DFT results

[DFT-r2SCAN] C2 Hf1 Si1 in No. 160 (remark: doubtful): hole conductivity effective mass (directional harmonic mean) = 2.746 m_0